Computed values

| Formula | Symmetry | Method | Result |
|---|---|---|---|
| La5Pt4AuAl15 | I4mm | DFT-r2SCAN | D(EF) with spin-orbit interaction 0.43 per eV per atom |
| Nb2Co2Zn | P4/mbm | DFT-r2SCAN | formation energy from the elements -0.08 eV atom⁻¹ |